Simulation summary

| compound | space group | functional | result |
|---|---|---|---|
| Cs2AgCrI6 (cesium silver chromium iodide) | #166 | r²SCAN+rVV10 | calculated minimum direct band gap 1.07 eV |
| MoSBr | #216 | r2SCAN meta-GGA | high-frequency dielectric constant ε_∞ (r2SCAN) 7.54 |
| CdZn3S4 | P-43m | HSEsol | average volume per atom 21 A^3/atom |
| Cs3LiPt2Se4 | Immm | vdW-DF-cx | average volume per atom 28 A^3/atom |